When S₃Sb₄SeTe₂ (R3m) (+1.8% shear deformation between [112̄0] and [11̄00]) is calculated with rVV10 (remark: without LO-TO splitting), the highest optical phonon frequency at Γ is 236 cm⁻¹.